rhombohedral As1 Ca1 La1 Se1 (#160)
functional: optB88-vdW
average electron effective mass: 0.32 m0

paramontroseite vanadium dioxide
functional: HISS
density of states N(E) averaged over approximately EF ± 0.4 eV: 0.000 states/eV per atom
maximum local spin moment: 0.874 μ_B